Fe6AlB2 (Immm); r²SCAN; electrons per atom (filled shells, Fe 3d): 6.8; band centre from the Fermi level (filled shells, Fe 3d): -2.89 eV; electrons per atom (filled shells, Al 3p): 2.5; band centre from the Fermi level (filled shells, Al 3p): -4.13 eV; electrons per atom (filled shells, B 2p): 2.8; band centre from the Fermi level (filled shells, B 2p): -4.95 eV
ordered Cs₀.₅K₁.₅ZnH₄ (P-3m1, #164); r²SCAN; nearest neighbours (Zn–H): 1.62 Å; nearest neighbours (K–H): 2.49 Å; nearest neighbours (Cs–H): 2.96 Å
InSnSrZn₂ (I4mm, #107); r²SCAN; reflectance (450 nm): 59 %; reflectance (550 nm): 58 %; reflectance (633 nm): 54 %; reflectance (650 nm): 53 %
LaPt₂Zn₅ (Immm, #71); r²SCAN; electrons per atom (filled shells, La 5d): 2.5; band centre from the Fermi level (filled shells, La 5d): -2.48 eV; electrons per atom (filled shells, La 4f): 0.2; band centre from the Fermi level (filled shells, La 4f): -1.94 eV; electrons per atom (filled shells, Pt 5d): 9.3; band centre from the Fermi level (filled shells, Pt 5d): -3.48 eV